Crystal & Case & Theory & Remark & Gallium-71 quadrupolar coupling C_Q [MHz] \\
\hline
amorphous Ga-Zn-O with Ga:Zn = 5:1 & Ga atom (bonded to 4 O; 3.36 Å from the defect) at interstitial H (charge +1; as a hydroxyl; nearest metals Ga at 2.4 Å, Ga at 2.5 Å, Ga at 2.9 Å, Ga at 3.1 Å and Zn at 3.3 Å) & LAK on r²SCAN geometries & such values missed their lab check; a learned potential made the glass; the sign means little, as η is near 1 & 18.8 \\